Task: estimate the ωB97X-D3(BJ) result for gaseous TiCl3(OPh)⁺ (doublet, cation of: trichloro(phenoxo)titanium).
Answer: maximum Cl-Ti-O angle 108 degrees

Q: What does transition-state theory on HSE06-D3(BJ)//r2SCAN+rVV10 give for the reaction C4H12NOSi* + H2 → C4H13NOSi + H* at a full inhibitor layer of bis(dimethylamino)dimethylsilane (bound by SiMe2(NMe2)2 + H* → SiC4H12N* + C2H7N; 1.7 per nm²) on amorphous HfO₂ surface with an OH density of 6.7 nm⁻² (1.19 nm² supercell, gas pressure 10 Pa) (remark: r2SCAN+rVV10 missed its lab check on layers' densities and losses; one patch of a glass that a learned potential made)?
A: The log10(net TOF / s⁻¹) at 150 °C, without competing reactions is -21.1, the log10(net TOF / s⁻¹) at 250 °C, without competing reactions is -15.4, the log10(net TOF / s⁻¹) at 350 °C, without competing reactions is -11.6 and the log10(net TOF / s⁻¹) at 450 °C, without competing reactions is -8.9.

Task: estimate the scalar-relativistic r2SCAN result for an isolated neutral P–Ni atom pair (different orbitals for different spins, lowest state found).
Answer: ⟨S²⟩ value at R = 1.1 Å 3.76, ⟨S²⟩ value at R = 1.2 Å 3.76, ⟨S²⟩ value at R = 1.3 Å 3.76, ⟨S²⟩ value at R = 1.4 Å 0.76, ⟨S²⟩ value at R = 1.5 Å 0.76 and ⟨S²⟩ value at R = 1.6 Å 0.76

Task: estimate the r2SCAN-D4//ωB97X-D3(BJ) result for the gas-phase dissociative electron attachment e⁻ + AlMe(NiPr2) → Al(NiPr2) + CH3⁻ (remark: not checked against measurements).
Answer: thermochemical onset at 0 K 1.87 eV

Task: estimate the scalar-relativistic ωB97M-V result for an isolated pair of neutral S and Re atoms (lowest electronic state found, classical scattering by the repulsive part of the potential, by centre-of-mass energy) (remark: not checked against measurements).
Answer: transport cross-section σtr at E = 100 eV 4.02 Å², transport cross-section σtr at E = 300 eV 2.52 Å², transport cross-section σtr at E = 1000 eV 1.35 Å² and transport cross-section σtr at E = 3000 eV 0.690 Å²

Task: estimate the detailed balance with unit sticking on r2SCAN+rVV10//rev-vdW-DF2 result for SiHCl₃ on the Si/Ti-terminated (0001) surface of Ti₅Si₃ (remark: the same calculation in rev-vdW-DF2 missed its lab check on binding energies; run without spin, with rev-vdW-DF2's change with spin added; the program warned about an electronic state).
Answer: log10 k_des (s⁻¹) at 200 °C -11.1, log10 k_des (s⁻¹) at 300 °C -6.3 and log10 k_des (s⁻¹) at 400 °C -2.9

Q: What does r2SCAN+rVV10//rev-vdW-DF2 give for the Langmuir–Hinshelwood step cyclo[CCH₂CH₂CH(O)CHCH₂CH₂CH](a) + O(a) → cyclo[CCH(O)CH₂CH₂CCHCH₂CH₂](a) + OH(a) over Rh(111) (remark: not checked against measurements; the slab's lower magnetic state isn't used)?
A: The reaction energy at infinite separation of the adsorbed species is -0.17 eV.

Task: estimate the PBE0-D3(BJ)//ωB97X-D3(BJ) result for dissociative electron ionisation of an isolated WF₂Cl₄ molecule into WF₂Cl₃⁺, atomic chlorine and 2 outgoing electrons (remark: not checked against measurements).
Answer: thermochemical onset at 0 K 11.06 eV

Q: What does LAK on r2SCAN geometries give for an O atom (bonded to 1 In, 1 Ga and 1 Zn; 3.05 Å from the defect) at interstitial H (charge +1; as a hydroxyl; nearest metals Zn at 2.5 Å, In at 2.5 Å, Ga at 2.5 Å, Zn at 2.6 Å and In at 2.7 Å) in amorphous In-Ga-Zn oxide (In:Ga:Zn = 1:3:2) (remark: such values missed their lab check; a learned potential made the glass)?
A: The oxygen-17 quadrupolar coupling C_Q is 5.19 MHz.

Q: What does transition-state theory on optB88-vdW//r2SCAN+rVV10 give for the reaction N-H* + Hf(MeCp)2Me(OMe) → N-Hf(MeCp)2Me* + MeOH (Hf(MeCp)2Me(OMe) = methoxo(methyl)bis(methylcyclopentadienyl)hafnium) at a full inhibitor layer of acetylacetone (enol) (bound by Hacac + NH2* → C5H7O2* + NH3; 3.4 per nm²) on amorphous Si₃N₄, surface groups: 4.3 NH₂/nm² + 4.3 NH/nm² (1.16 nm² supercell, gas pressure 10 Pa) (remark: not checked against measurements; from a constrained structure, not a true saddle; its edge-sharing tetrahedra may be unusually reactive; one patch of a glass that a learned potential made; the slab has a lower form; with estimated vibrations)?
A: The log10(k/s⁻¹) from the adsorbed state at 250 °C is -71.8.

Task: estimate the r2SCAN with HSE06 band edges result for interstitial Si in cubic BAs [F-43m] (remark: a lower state may be missing).
Answer: (+2/0) charge transition level above the VBM 0.96 eV, (+2/0) charge transition level below the CBM 0.87 eV, acceptor ionization energy (0/-1) 1.51 eV and (0/-1) charge transition level below the CBM 0.32 eV

Q: What does DFT-LDA give for ZrO₂ in the tetragonal P42/nmc structure with Ga replacing 6.25% of the cations, charge-balanced by vacancies on 1.56% of the O sites (in-plane cell vectors of the polar phase's (001) plane scaled by -2% biaxial strain, own orientation of lowest energy, one special quasi-random Zr₃₀Ga₂O₆₃ cell) (remark: not checked against measurements)?
A: The ε∞ (mean) is 5.51.

Q: What does r2SCAN on HSE06 geometries give for Fe on Si's site in diamond cubic Si [Fd-3m] (charge 0, spin 2, about Cs symmetry, nucleus: Fe with 4 Si at 2.39 to 2.44 Å, part of the defect and with the most spin) (remark: transition-metal guests' couplings missed their lab check; the orbital term is left out, and may be large)?
A: The isotropic ⁵⁷Fe hyperfine coupling constant A_iso is -0.29 MHz and the b(⁵⁷Fe) in A∥ = a + 2b is -1.17 MHz.

Q: What does rev-vdW-DF2 give for a substitutional indium impurity on a host site 4.6 Å below the stepped (211) face of iridium (remark: this method missed its lab check on pure metals)?
A: The substitution energy of In for Ir (In referenced to gas-phase InH₃ minus 3/2 H₂, Ir to solid Ir) is -1.27 eV.

Q: What does r2SCAN-D4//ωB97X-D3(BJ) give for the gas-phase ion-pair formation e⁻ + WCp(CO)2(NO) → WCp(CO)(NO)⁻ + CO⁺ + e⁻ (remark: not checked against measurements)?
A: The thermochemical onset at 0 K is 15.12 eV.

Task: estimate the r2SCAN meta-GGA result for sulfur impurity at the CSL Σ5 (310)[001] symmetric tilt boundary in fcc silver (solute coverage of one atom per 1.07 nm²) (remark: not checked against measurements).
Answer: E_seg^FS (substitutional site in bulk Ag → as-cleaved surface site, negative = bound) -1.41 eV

Q: What does LAK ΔSCF on r2SCAN geometries give for the nearest metal to an H on metal at an O vacancy holding one H (charge +1) in low-density amorphous InGaZnO₄ (4.75 g/cm³) (remark: not checked against measurements; a learned potential made the glass; without the cell's charged background, about 0.2 eV higher per unit of positive charge; some sites include a lasting rearrangement of the glass)?
A: The mean Ga 2p core-level binding-energy shift over 12 Ga sites (relative to the Ga mean in the defect-free film) is 0.38 eV, the Ga 2p BE shift vs. the defect-free film's Ga mean (lowest of 12 Ga sites) is -0.09 eV, the ΔBE(Ga 2p) relative to the Ga mean in the defect-free film (max of 12 Ga sites) is 0.94 eV, the mean In 3d core-level binding-energy shift over 7 In sites (relative to the In mean in the defect-free film) is 0.25 eV, the In 3d BE shift vs. the defect-free film's In mean (lowest of 7 In sites) is -0.07 eV and the ΔBE(In 3d) relative to the In mean in the defect-free film (max of 7 In sites) is 0.51 eV.

Q: What does r2SCAN meta-GGA give for boron at an interstitial site (Bᵢ) in C-type yttrium oxide (remark: the spin is unsure; a lower state may be missing; this charge state isn't settled)?
A: The B site-projected magnetic moment inside the PAW augmentation sphere, defect charge 0 is 0.17 μB.

Task: estimate the LAK on r2SCAN geometries result for a Zn atom (bonded to 4 O; to 5 O without the defect; 2.42 Å from the defect) at an O vacancy holding two H (charge +2; as one H on metal and a hydroxyl; the missing O was bonded to 1 In, 1 Ga and 2 Zn; nearest metals In at 2.0 Å, Zn at 2.2 Å, Zn at 2.4 Å, Ga at 2.6 Å and Zn at 3.5 Å) in amorphous indium gallium zinc oxide with an atomic ratio of In:Ga:Zn = 1:1:2 (remark: such values missed their lab check; a learned potential made the glass; includes a lasting rearrangement of the glass).
Answer: nuclear quadrupole coupling constant C_Q of ⁶⁷Zn -21.2 MHz

Task: estimate the r2SCAN+rVV10 result for an Os atom (bonded to 10 C) of gaseous bis(cyclopentadienyl)osmium (OsCp2) (isolated molecule).
Answer: Os–C bond length 2.18 angstrom

Task: estimate the ωB97M-V/SMD//B3LYP-D4 with no outer waters result for the reaction [YF₂(H₂O)₆]⁺ + F⁻ ⇌ [YF₃(H₂O)₄] + 2 H₂O in aqueous solution (remark: this method missed its lab check; the method's mean absolute error on like measurements is 8.1 log units).
Answer: log stability constant (log₁₀ K) at 25 °C 14.8 and standard Gibbs free energy of reaction at 25 °C -84.3 kJ/mol

Task: estimate the ωB97M-V//ωB97X-D3(BJ) result for bond scission in a free CF₃COOH molecule to form CF₃CO and OH (parent molecule: trifluoroacetic acid) (remark: not checked against measurements).
Answer: D_0 4.67 eV

Q: What does PBEsol (partly with r2SCAN force constants) + T-matrix give for an oxygen-on-arsenic substitution (OAs) in zincblende gallium arsenide [F4̄3m, #216] (in the q = +1 charge state) (remark: not checked against measurements; the defect's scattering is probably a little low; a weak resonance can come from the cell's size)?
A: The frequency of resonant phonon scattering is 3.3 THz.

Task: estimate the harmonic transition-state theory on optB88-vdW//rev-vdW-DF2 result for *CH₃C(CH)OH → *CH₃C(CH)O + *H over Mo(110) (remark: the same calculation in rev-vdW-DF2 missed its lab check on barriers).
Answer: log10 k_fwd (s⁻¹) at 200 °C 9.5, log10 k_fwd (s⁻¹) at 300 °C 10.2, log10 k_fwd (s⁻¹) at 400 °C 10.7 and 300 °C reverse rate constant per site at unit coverages, log10(k/s⁻¹) 0.1

Q: What does r2SCAN meta-GGA give for an In atom (bonded to 6 O; 3.91 Å from the defect) at an O vacancy (charge 0; the missing O was bonded to 2 In and 1 Zn; nearest metals In at 1.4 Å, In at 2.1 Å, Zn at 2.2 Å, In at 3.2 Å and Zn at 3.3 Å) in amorphous indium gallium zinc oxide with an atomic ratio of In:Ga:Zn = 5:1:3 (remark: not checked against measurements; a learned potential made the glass; with the core hole its sign may differ)?
A: The initial-state In 1s binding energy relative to the average for indium in the defect-free film is -0.10 eV and the initial-state In 1s core-level binding energy shift relative to the same atom in the defect-free structure is 0.07 eV.

Q: What does transition-state theory on HSE06-D3(BJ)//r2SCAN+rVV10 give for the reaction O-H* + Ru(C6H6)(chd) → O-Ru(C6H6)(chd·H)* (Ru(C6H6)(chd) = (benzene)(1,3-cyclohexadiene)ruthenium) at a full inhibitor layer of (dimethylamino)trimethylsilane (bound by SiMe3(NMe2) + H* → SiC3H9* + C2H7N; 0.7 per nm²) on methylated amorphous SiO2 (a model of SiOCH), with 2.8 Si-CH3 and 1.4 OH per nm² (1.45 nm² cell, gas at 10 Pa) (remark: not checked against measurements; one patch of a glass that a learned potential made; the product can fall back, so it assumes a further step that takes 1 s; the slab may have a lower form; with estimated vibrations)?
A: The log10(net TOF / s⁻¹) at 150 °C, without competing reactions is -16.9, the log10(net TOF / s⁻¹) at 250 °C, without competing reactions is -16.4 and the log10(net TOF / s⁻¹) at 350 °C, without competing reactions is -16.3.

Task: estimate the HSE06 hybrid DFT result for one Cl atom replacing one O atom in amorphous Ga-Zn oxide (Ga:Zn atomic ratio 1:2) (replacing O that was bonded to Zn at 1.90, 1.92, 1.95 and 2.04 Å, Fermi energy at the conduction band edge, with respect to ½Cl₂ and ½O₂) (remark: a learned potential made the glass; not checked against measurements; one site in one model; includes a lasting rearrangement of the glass).
Answer: formation energy at charge +1 1.78 eV

Task: estimate the HSE06 on r2SCAN geometries result for the twinned slab bounded by two (111) twin boundaries three interplanar spacings apart in cubic carbon [Fd3̄m, #227] (both interfaces combined, period 49 Å) (remark: not checked against measurements).
Answer: calculated band gap of the unfaulted crystal 5.296 eV

Task: estimate the ωB97M-V/SMD//B3LYP-D4 result for the intermediate in the aqueous cleavage of the B-O bond of B(OH)2-OSi(OH)3 (a cluster model of borosilicate glass) by water (helped by HF) (3 further explicit waters, etchant at 1 mol/L, associative path; at this point: adduct).
Answer: Wiberg bond index of the B–O bond to the leaving group 0.81, central B atomic charge (IAO) 0.91 e and leaving O atom charge (IAO) -0.90 e

Q: What does ωB97X-D3(BJ) give for gaseous SiH2F2⁻ (doublet, anion of: difluorosilane) (remark: the ion is at best metastable)?
A: The stockholder (Hirshfeld) charge on Si is -0.02 e, the Hirshfeld charge q(H) per atom is -0.15 e, the Hirshfeld charge q(F) per atom is -0.34 e, the Si Hirshfeld spin population is 0.73, the Hirshfeld spin on each H is 0.03 and the Hirshfeld spin on each F is 0.10.

Task: estimate the dielectric-dependent range-separated hybrid r2SCAN result for Bi adatom on a freestanding InSe monolayer (remark: the same atoms are lower as another defect; such values missed their lab check).
Answer: acceptor ionization energy (0/-1) 3.30 eV, (0/-1) charge transition level below the CBM -0.13 eV and ε(0/-1) − E_vac -3.64 eV

Task: estimate the rev-vdW-DF2//r2SCAN+rVV10 result for the reaction Zr* + 4 F* + PMe3(g) → ZrF4(PMe3)(g) at the added Zr atom (originally bonded to 6 F) on β-ZrF₄(100) bearing one additional ZrF₄ unit (surface unit cell of 1.54 nm²) (remark: not checked against measurements).
Answer: overall reaction energy per removed atom 0.55 eV